Computed values

Within DFT-PBEsol, Cu substituting for Ru in RuB2 (Pmmn) (1 in 8) is found to have a near-Fermi-level density of states (DOS, window half-width ≈ 0.4 eV) of 0.291 states/eV per atom.
Within rVV10, Pt₂Te(0001) (P6₃/mmc) (4.3 Å thin film) is found to have an electron work function of 5.37 eV.
Within DFT-r2SCAN, CoNi5 (P2/m) is found to have a mean atomic volume of 10.6 Å^3/atom.
Within DFT-r2SCAN, the (11-20) surface of CdHgO2 (R-3m) (7.0 Å film) is found to have an ionisation energy of 5.67 eV.
An atomically thin sheet of NiTe (nickel(II) telluride) (R3m) (1 layer thick) was studied in HSE06+D3(BJ), where its calculated electronic band gap equals 0.00 eV.
AlMg₃ (Fmmm) was studied in DFT-HSE06, where its near-Fermi-level density of states (DOS, window half-width ≈ 0.4 eV) equals 0.335 states/eV per atom.
Within DFT-r2SCAN, zinc at the cobalt position (site 1 of 7) in Ni₃Pd₄Co₇ (P3m1) (14.3% Zn doping) is found to have a near-Fermi-level density of states (DOS, window half-width ≈ 0.4 eV) of 0.863 states/eV per atom, a spin polarization P close to the Fermi level of -60.11 %, a total spin magnetic moment of the cell of 14.39 μ_B and a largest local spin magnetic moment μ_spin of 2.055 μ_B.
Within DFT-PBEsol, Ru₃W(100) (I4/mmm) (7.6 Å thin film) is found to have an electron work function of 4.83 eV.
Within SCAN+rVV10, W4Pt4Ag3Au (I4mm) (remark: doubtful: it includes the strain energy of another functional's geometry) is found to have a ΔE_mix vs. P4/nmm WPtAg and P4/nmm WPtAu of -12.37 meV/atom.
A neutral vacant copper site in Cu₂MgSbS₄ (I4̄2m) (calculated in a cell of 32 atoms) was studied in DFT (LDA), where its near-Fermi-level density of states (DOS, window half-width ≈ 0.4 eV) equals 0.317 states/eV per atom.
Within DFT-HSE06, PdKH(100) (Cmcm) (13.6 Å thin film) is found to have a separation of the film's two opposite outermost atomic planes of 10.84 Å and a minimum atomic pair distance r_min of 1.722 Å.
Within DFT-PBEsol, copper at the zinc position in ordered Mg₀.₂₅Hg₀.₂₅Zn₀.₅Se (I4̄2m) (substituted fraction x = 1/8) (remark: doubtful) is found to have a total spin magnetic moment of the cell of 0.281 μ_B and a largest local spin magnetic moment μ_spin of 0.082 μ_B.
A neutral vacant zinc site in ZnSrC₂N₄ (P2₁/m) (calculated in a cell of 32 atoms) was studied in DFT (LDA) (remark: doubtful: the moment doesn't fit the electron count, so bands are partly filled on this k-mesh), where its total spin magnetic moment of the cell equals 0.824 μ_B and its largest local spin magnetic moment μ_spin equals 0.188 μ_B.
Gold at the iridium position in ZnIrMg (Imma) (25% Au doping) was studied in DFT (LDA), where its near-Fermi-level density of states (DOS, window half-width ≈ 0.4 eV) equals 0.427 states/eV per atom.
Within DFT-HSE06, a slab model of the (101̄0) surface of GaAu (around 10 angstroms thick, outermost gallium swapped out for indium) is found to have an electron work function of 4.07 eV.
A neutral N interstitial in Mo2NiAl9 (P1) (36-atom cell) was studied in HSE12s, where its near-Fermi-level density of states (DOS, window half-width ≈ 0.4 eV) equals 0.256 states/eV per atom.